Computed values

At the r²SCAN+rVV10 level, Ba2Pd3AgSb4 in P-4m2 shows a near-Fermi-level density of states (DOS, window half-width ≈ 0.4 eV) of 0.435 states/eV per atom. According to HSE06, a neutral Sr-on-Pd antisite (Sr(Pd)) (7-fold site) in Sr3Pd8Au in C2/m (36-atom supercell) has a near-Fermi-level density of states (DOS, window half-width ≈ 0.4 eV) of 0.261 states/eV per atom. At the HSE06 level, VNi2Al in P4/mmm shows a near-Fermi-level density of states (DOS, window half-width ≈ 0.4 eV) of 0.623 states/eV per atom. According to PBEsol, Li4Rh2AlGa in P-4m2 has a near-Fermi-level density of states (DOS, window half-width ≈ 0.4 eV) of 0.310 states/eV per atom and a formation energy referenced to the F-43m phases of Li2RhGa and Li2RhAl of -1.044 meV per atom. At the LDA level, a neutral missing Cr atom (v(Cr)) in ScWCr4 in F-43m (24-atom supercell) shows a near-Fermi-level density of states (DOS, window half-width ≈ 0.4 eV) of 0.883 states/eV per atom. According to r²SCAN+rVV10, Hf3Ta2NbC6 in Pmm2 has a near-Fermi-level density of states (DOS, window half-width ≈ 0.4 eV) of 0.244 states/eV per atom. At the LDA level, Ag2CuAl2 in R-3m shows a near-Fermi-level density of states (DOS, window half-width ≈ 0.4 eV) of 0.307 states/eV per atom. At the HSE06 level, Br incorporated on the Se sublattice (Br(Se)) (next to 2 Cu and 2 Ge) in orthorhombic Cu2GeSe3 (substituted fraction x = 1/15) (remark: doubtful: a missing or small moment may come from starting with too little spin, or none) shows a near-Fermi-level density of states (DOS, window half-width ≈ 0.4 eV) of 0.105 states/eV per atom. According to PBEsol, filled skutterudite Co4SnSb12 has a near-Fermi-level density of states (DOS, window half-width ≈ 0.4 eV) of 0.356 states/eV per atom. At the HSE06 level, Ti incorporated on the Nb sublattice (Ti(Nb)) (next to 8 Mo and 6 Nb) in Nb4Mo5 in P-3m1 (substituted fraction x = 1/16) shows a near-Fermi-level density of states (DOS, window half-width ≈ 0.4 eV) of 0.500 states/eV per atom. At the AM05 level, V9Se8 in P1 shows a near-Fermi-level density of states (DOS, window half-width ≈ 0.4 eV) of 0.684 states/eV per atom. At the r2SCAN level, a neutral Mo vacancy in Mo2CoNi in P4/mmm (32-atom cell) shows a near-Fermi-level density of states (DOS, window half-width ≈ 0.4 eV) of 0.794 states/eV per atom, a degree of spin polarisation around E_F of 7.15 %, a M_tot per cell of 7.298 Bohr magnetons and a maximum site-projected spin moment of 1.378 Bohr magnetons. According to PBEsol, TaNbN in Cm has a near-Fermi-level density of states (DOS, window half-width ≈ 0.4 eV) of 0.396 states/eV per atom. According to HSE06, Cu incorporated on the Ir sublattice (Cu(Ir)) (site 2 of 3) in Ca2MnIr4P3 in P-4m2 (12.5% Cu doping) (remark: not the ground state) has a near-Fermi-level density of states (DOS, window half-width ≈ 0.4 eV) of 0.354 states/eV per atom, a degree of spin polarisation around E_F of -7.36 %, a M_tot per cell of 8.364 Bohr magnetons and a maximum site-projected spin moment of 4.044 Bohr magnetons. At the PBEsol level, vanadium incorporated on the Ta sublattice in Ta3W5 in Im-3m (substituted fraction x = 1/12) shows a near-Fermi-level density of states (DOS, window half-width ≈ 0.4 eV) of 0.538 states/eV per atom. At the r2SCAN level, Ir substituting for Pd in kotulskite (PdTe) in P63/mmc (1 in 16) shows a near-Fermi-level density of states (DOS, window half-width ≈ 0.4 eV) of 0.503 states/eV per atom.